Q: What does GGA-PBEsol give for AuAlSe2 (space group #15)?
A: The hole eff. mass (directional harmonic avg.) is 0.423 m_e, the Hill shear modulus is 26.64 GPa, the VRH Young's modulus is 70.36 GPa, the largest normal-mode wavenumber at the simulation cell's Brillouin-zone center is 368.1 1/cm, the Poisson's ratio (Voigt–Reuss–Hill average) is 0.320 and the longitudinal wave velocity of the polycrystalline aggregate is 3.721 km s⁻¹.

Task: estimate the HSE result for L21 TaCo2Al (-1.5% uniaxial deformation along [110]).
Answer: lowest q = 0 optical phonon frequency ν_opt (minus sign if imaginary) 195.5 1/cm

Task: estimate the HSE result for MgZr3 (space group #139) (biaxially strained by -1.5% in the (001) plane).
Answer: lowest q = 0 optical phonon frequency ν_opt (minus sign if imaginary) 79.64 1/cm

Q: What does r²SCAN+D3(BJ) give for MgThI6 (space group P-31m)?
A: The mean atomic volume is 43.3 Å^3/atom.

Task: estimate the GGA-PBEsol result for Zr6CoSe2 (space group #189) (remark: without LO-TO splitting).
Answer: ω_max(Γ) 238 1/cm

Q: What does MS-PBEl give for V6CN2 (space group #162)?
A: The theoretical E_gap is 0.00 eV.

Q: What does HISS+SOC give for stannite Cu2CdSiTe4 (space group I-42m)?
A: The theoretical min. direct gap is 1.483 eV.

Q: What does HSE give for KGaSnSeS3 (space group #1) (remark: without LO-TO splitting)?
A: The ω_max(Γ) is 371 1/cm.

Task: estimate the GGA-PBEsol result for PbCuAgGeS3Se (space group P1).
Answer: theoretical E_gap 1.16 eV

Q: What does SevenNet-0 (machine-learned potential) give for ordered Al0.25Ga0.75O (space group #5)?
A: The mean atomic volume is 14.0 Å^3/atom.

Q: What does HSE give for Sr3Ga2S6 (space group #139)?
A: The theoretical E_gap is 0.00 eV.

Q: What does HSE give for ordered ZnSe0.6Te0.4 (space group #160)?
A: The theoretical min. direct gap is 1.472 eV and the hole eff. mass (directional harmonic avg.) is 0.279 m_e.

Q: What does GGA-PBEsol give for Al2CO (space group R-3m)?
A: The C13 is 84.66 GPa, the C33 is 404.5 GPa, the C44 is 107.7 GPa, the Poisson's ratio (Voigt–Reuss–Hill average) is 0.230, the longitudinal wave velocity of the polycrystalline aggregate is 10.32 km s⁻¹ and the transverse elastic wave velocity in the polycrystal is 6.116 km s⁻¹.

Task: estimate the DFT-LDA result for Sc2As (space group P4/nmm).
Answer: mean atomic volume 18.6 Å^3/atom

Q: What does GGA-PBEsol give for Rb2K2Na4SeS3 (space group I4mm)?
A: The Hill shear modulus is 12.20 GPa, the VRH Young's modulus is 31.25 GPa, the largest normal-mode wavenumber at the simulation cell's Brillouin-zone center is 232.2 1/cm, the energy relative to the composition-weighted average of RbKNa2Se2 and RbKNa2S2 in their P4mm forms is 3.936 meV/atom, the Poisson's ratio (Voigt–Reuss–Hill average) is 0.281 and the longitudinal wave velocity of the polycrystalline aggregate is 3.901 km s⁻¹.

Task: estimate the BEEF-vdW result for 1T-NbSe2 (space group P-3m1).
Answer: density of states N(E) averaged over approximately E_F ± 0.2 eV 0.640 states/eV per atom and ⟨v_F⟩ 4.266 10⁵ m/s